We ran MACE-MPA-0 (machine-learned potential) on cubic PdO (palladous oxide) (F-43m) and found that its E − E(P42/mmc) is 605.7 meV/atom.